Task: estimate the VASP (PBE) result for Sn impurity in Cu at 380 °C and +0.6 GPa (remark: positive pressure is hydrostatic tension).
Answer: vacancy-impurity binding energy EB 0.386 eV, solute relaxation volume 11.8 Å³, frequency prefactor 3.03 THz and log₁₀ solute diffusivity (cm²/s) -13.43